SevenNet-0 (machine-learned potential) gives Sr2Pd2In (C2/c, monoclinic) a formation energy of -0.67 eV per atom.

PBE predicts that the PdNiSi2 (010) surface (Pmc21, orthorhombic) (11.7 Å thick film) has a work function of 4.22 eV.

PW91 predicts that the (010) surface of PtPdGe2 (P21/m) (7.3 Å film) (remark: doubtful: it includes the strain energy of another functional's geometry) has a surface energy of 1.10 J/m².

r²SCAN predicts that a neutral vacant O site (next to 2 Zr) in Ba2ZrTiO6 (Cm, monoclinic) (relative to the pure elements, supercell of 30 atoms) (remark: doubtful: it includes the strain energy of another functional's geometry) has a formation energy of 7.09 eV.

r²SCAN gives Sb substituting for V in VNb2CN2 (P-6m2) (1 in 4) a density of states within about 0.4 eV of the Fermi level of 0.423 states/eV per atom.

PBE gives the CdZnO2 (11-20) surface (R3m, rhombohedral) (3.4 Å thick film) an ionization energy of 5.54 eV.

PBE gives a neutral Ga-on-Sb antisite defect (next to 3 Al and 1 Ga) in GaAlSb2 (R3m, rhombohedral) (28 atoms per supercell) a mean outward shift of the defect site's first shell of neighbours of -0.162 Å and a largest shift of a host atom of 0.218 Å.

PBEsol predicts that antifluorite Mg2Ge (Fm-3m) has a volume of 21.5 Å³ per atom.

r²SCAN predicts that a nanosheet of PVC2 (remark: doubtful) has an ionization energy of 6.44 eV.

PET-OMat-S (machine-learned potential) predicts that Cs2Na2PBr (P4mm, tetragonal) has an elastic constant C44 of 4.77 GPa and a Poisson's ratio (Hill average) of 0.271.

GFN1-xTB (tight binding) gives a neutral S vacancy (site 6 of 8) in SnW2MoS8 (P3m1) (36-atom cell) a density of states within about 0.4 eV of the Fermi level of 0.162 states/eV per atom.

GFN1-xTB (tight binding) predicts that diamond-cubic Ge (Fd-3m) has a longitudinal speed of sound in a polycrystal of 4.784 km/s, a transverse speed of sound in a polycrystal of 2.555 km/s and an elastic Debye temperature of 293.0 K. In the lab, it shows a longitudinal speed of sound of 5400 m/s, or 5.4 km/s (low frequency), a transverse speed of sound of 3.207 km/s (cubic, 0 K) and a Debye temperature of 366 K (cubic, 300 K).

PBE+D3 gives the Li4CaN2 (110) surface (I41/amd, tetragonal) (5.3 Å thick film) a work function of 2.52 eV.

LDA predicts that a (110) slab of zircon (ZrSiO4) (7.0 Å thick film) has an electron affinity of 3.85 eV.

r²SCAN gives paratellurite (TeO2) a lattice constant a of 4.834 Å and a lattice constant c of 7.670 Å. In the lab, TeO2 (P41212) shows a = 4.81, c = 7.613 Å (paratellurite, tetragonal).

HSE06 predicts that the YScInN3 (010) surface (Imm2, orthorhombic) (4.7 Å thick film) has an electron affinity of 1.99 eV.

PBEsol gives a nanosheet of Bi4Te5S a formation energy of -0.21 eV per atom.

PBE gives the Ni3Si (111) surface (Pm-3m, cubic) (10.1 Å thick film) a surface energy of 1.89 J/m².

AM05 predicts that a neutral vacant Sn site in rock-salt SnTe (32-atom simulation cell, Te-rich chemical potentials) (remark: doubtful: it includes the strain energy of another functional's geometry) has a formation energy of 0.15 eV.

WC predicts that a neutral Cd vacancy in CdInAlO4 (R3m) (28-atom cell) has a net spin moment of the cell of 2 μB and a largest spin moment on one atom of 0.355 μB.

LDA predicts that MgPb (R-3m) has a volume of 24.8 Å³ per atom.

PBEsol gives the (100) surface of PtAuSn8 (C222) (6.4 Å film) (remark: doubtful: the cells may differ in a second way, such as a distortion that only some of them made, so their differences needn't come from the stated change) a work function of 4.02 eV.

r²SCAN gives Mg12CdAgIn2 (I4/mmm, tetragonal) (remark: doubtful: it includes the strain energy of another functional's geometry) a formation energy of -0.08 eV per atom.

HSE06 predicts that CdMnTe2 (P3m1, trigonal) (remark: not the ground state) has a largest spin moment on one atom of 4.489 μB.

PBE gives a neutral vacant In site in Pt5InPb (P4/mmm, tetragonal) (28 atoms per supercell) (remark: doubtful) a density of states within about 0.4 eV of the Fermi level of 0.672 states/eV per atom.

PBEsol predicts that the rock-salt ZrN (001) surface (Fm-3m, cubic) (15.9 Å thick film) has a work function of 2.35 eV. Measurements on ZrN (Fm-3m) find a work function of 3.9 eV.

PBEsol predicts that the B20 PtAl (001) surface (P213, cubic) (7.3 Å thick film) has a density of states within about 0.2 eV of the Fermi level of 0.353 states/eV per atom.

PBE predicts that a (11-20) film of Ta2CS (about 8 Å thick (on the ordered crystal's own axes)) has a work function of 4.03 eV.

PET-OMat-S (machine-learned potential) predicts that the ScAg2Al (110) surface (Fm-3m, cubic) (4.6 Å thick film) has a surface energy of 1.06 J/m².

PBE predicts that the (010) surface of Ga3Al3As3Bi2Sb (Cm) (19.2 Å film) has an electron affinity of 3.98 eV.

PBEsol predicts that the (001) surface of Ni3Sn2Sb2 (C2/m) (5.1 Å film) has a density of states within about 0.2 eV of the Fermi level of 0.571 states/eV per atom.

HSE06 gives the BeZn2SSe2 (11-20) surface (P3m1, trigonal) (7.6 Å thick film) a computed band gap of 3.59 eV.